Simulation summary

compound	symmetry	system	functional	remark	result
polar orthorhombic HfO<sub>2</sub> (space group Pca2_1) with 6.25% of the cations replaced by Mg and 6.25% by W	-	0 GPa, Hf<sub>28</sub>Mg<sub>2</sub>W<sub>2</sub>O<sub>64</sub> quasirandom supercell, single configuration, single domain, 1-axis on the long axis, 3-axis on the polarization vector as defined from cubic fluorite	r2SCAN+rVV10	-	clamped-ion piezoelectric constant e33 0.60 C m⁻²; e33^int -2.07 C m⁻²; C33 (clamped-ion) 455 GPa
amorphous Ga<sub>2</sub>O<sub>3</sub>	-	Ga atom (bonded to 5 O; 3.63 Å from the defect) at an O vacancy holding two H (charge +2; as one H on metal and a hydroxyl; the missing O was bonded to 3 Ga; nearest metals Ga at 1.8 Å, Ga at 1.8 Å, Ga at 2.3 Å, Ga at 2.9 Å and Ga at 3.3 Å)	r2SCAN	such values missed their lab check; a learned potential made the glass	⁷¹Ga C_Q 18.9 MHz; quadrupole asymmetry parameter η 0.59
vanadium nitride (V<sub>2</sub>N)	P-31m	bismuth diffusing by the vacancy mechanism, replacing vanadium, with a vanadium-site vacancy as its partner	optB86b-vdW on r2SCAN geometries	not checked against measurements; the host rearranges differently round the pair and the lone vacancy	solute–vacancy binding energy (positive = attractive) 3.07 eV
(0001) surface of β-Si<sub>3</sub>N<sub>4</sub> covered with NH<sub>2</sub> (6.0 nm⁻²) and NH (6.0 nm⁻²)	-	reaction N-SiH3* + N2H4 → N-SiH2(NHNH2)* + H2 (co-reactant's ligand exchange; following N-H* + SiH3(NiPr2) → N-SiH3* + HNiPr2; the grafted Si is bonded to one NH of the surface), 1.50 nm² supercell	r2SCAN+rVV10	-	zero-point energy correction to the adsorption energy before reaction 0.04 eV; ZPE(separated products) − ZPE(separated reactants) -0.19 eV
inward diffusion of H at the Al/Ru-terminated RuAl(110) surface	-	the most weakly bound atom of an adsorbed layer of 10.5 H atoms/nm² (8 per cell), with the others left on the surface, from its most stable site on the surface to that up to 2.15 Å deep, no tunneling	RPBE + harmonic transition-state theory on rescaled rev-vdW-DF2 geometries and vibrations	not checked against measurements	common logarithm of the first-order rate constant (s⁻¹) at 200 °C 2.3; common logarithm of the first-order rate constant (s⁻¹) at 300 °C 4.2; common logarithm of the first-order rate constant (s⁻¹) at 400 °C 5.5
Co diffusion along the Ru(0001)/N-terminated TiN(111) coincidence interface	-	16:13 lattice match, 13.9° rotation, strains of 0.3% and 0.3% in TiN	RPBE	the same calculation in r2SCAN missed its lab check; an idealized interface	activation energy for migration of the Co–vacancy pair on Ru sites along [2-1-10] 1.89 eV; activation energy for migration of the Co–vacancy pair on Ru sites along [01-10] 1.89 eV; E<sub>m</sub> of the Co interstitial/interstitialcy along [2-1-10] 1.97 eV; E<sub>m</sub> of the Co interstitial/interstitialcy along [01-10] 1.97 eV
Mo diffusion along the Σ11 [1-10] symmetric tilt boundary with a (113) boundary plane in fcc Ir	-	-	RPBE	the same calculation in r2SCAN missed its lab check	segregation energy from the energetically most favorable site in bulk iridium (negative if exothermic) -0.04 eV
Rh(100) with adsorbed cyclo-C(CHCH)CH(O)CHCHCH	-	-	rev-vdW-DF2	this method missed its lab check	formation energy taking CH<sub>4</sub>(g), H<sub>2</sub>O(g) and H<sub>2</sub>(g) as reference states 6.27 eV
hafnium oxide (HfO<sub>2</sub>)	Pca2<sub>1</sub>	lanthanum-on-hafnium substitution, N↑ − N↓ equivalent to 1 μB at q = 0 and 0 μB at q = -1	r2SCAN + one-dimensional multiphonon theory with HSE06 coupling	the same atoms are lower as another defect; from an extrapolated curve; near or past the s-wave limit, so it only shows fast capture; such values missed their lab check badly, and real capture can be far faster	hole capture cross-section σ<sub>p</sub> at 300 K via direct multiphonon emission, defect charge q = -1 before capture 4.2e-15 cm²
bare m-WO<sub>3</sub>(001) surface	-	etch step *OH + *OH → *O + H2O(g) (H2O forming from OH and a neighbouring OH; once the site has reacted with 2 HF), 1.08 nm² surface cell	RPBE//r2SCAN+rVV10	not checked against measurements; a better way to the gas may need less	product desorption energy 1.45 eV
gaseous ClCN	-	name: cyanogen chloride	binary-encounter-Bethe (BEB) theory on G0W0 levels//ωB97X-D3(BJ)	not checked against measurements	total electron-impact ionization cross section at 200 eV 4.91 Å²; total electron-impact ionization cross section at 500 eV 2.92 Å²; total electron-impact ionization cross section at 1000 eV 1.78 Å²
bixbyite In<sub>2</sub>O<sub>3</sub>	Ia-3	mercury-on-indium substitution, In site in a shell of 6 O, mean radius 2.19 Å, charge states 0 and -1 with net moments of 1 μB and 0 μB respectively	HISS	-	mass-weighted structural difference ΔQ = (Σ m<sub>i</sub> ΔR_i²)^½ between charge states 0 and -1 2.17 amu^½ Å; largest single-atom relaxation between charge states 0 and -1 0.20 Å